Calculated properties

| Compound | Theory | Hf-Cl distance (new bond in the first product) [Å] | Hf-Cl Mayer bond order (new bond in the first product) | Hirshfeld charge on the Hf in the first product [e] | Si-I distance (new bond in the second product) [Å] | Si-I Mayer bond order (new bond in the second product) | Hirshfeld charge on the Si in the second product [e] |
|---|---|---|---|---|---|---|---|
| the gas-phase ligand exchange HfI4 + SiCl4 → HfClI3 + SiCl3I | ωB97X-D3(BJ) | 2.31 | 1.20 | 0.45 | 2.39 | 1.24 | 0.29 |